## Ag24 Br8 Po1 S7 in P$\bar{1}$, #2
r2SCANh results
net magnetic moment μ: 0.00 μ_B/atom

## Na6 Pt2 Te3 in P6/mmm, #191
r2SCAN+rVV10 results
formation energy per atom: -0.54 eV per atom